Simulation summary

| Compound | System | Method | Hirshfeld charge on the Co in the first reactant [e] | Si-Si distance (reacting bond in the second reactant) [Å] | Si-Si Mayer bond order (reacting bond in the second reactant) | Hirshfeld charge on the Si at the reaction site in the second reactant [e] |
|---|---|---|---|---|---|---|
| the gas-phase reaction CoCp(CO) + Si(OH)3(Si(OH)3) → Co(Si(OH)3)2Cp(CO) | second reactant: a molecular model of an oxygen vacancy, which is an Si-Si bond; surface modeled: silica | ωB97X-D3(BJ) | 0.15 | 2.32 | 0.88 | 0.42 |